DFT results

When the reaction C2H5* → H* + C2H4(g) (β-hydride elimination; the group's β H atom goes to a surface As atom that is bonded to its site) at the two atoms of one dimer (As-C2H5 and bare As) on otherwise clean GaAs(001)-c(4×4)β (the dimer is the middle one of its block, 1.28 nm² cell) is calculated with r2SCAN+rVV10 (remark: the saddle covers only part of the step), the E_ZPE(TS) − E_ZPE(initial state) is -0.23 eV. We ran LAK on r2SCAN geometries on SnO₂ (space group P42/mnm) with 2.08% of the Sn atoms replaced by W (5.7×10²⁰ cm⁻³) (periodic array of neutral dopants, at the undoped r2SCAN lattice, no spin-orbit coupling) (remark: not checked against measurements) and found that its Fermi energy referenced to the CBM (RBA, dopant-free host, same electron density) is 0.861 eV and its rigid-band density of states at the Fermi level of the undoped host at the same electron concentration is 1.2e+21 per eV per cm³.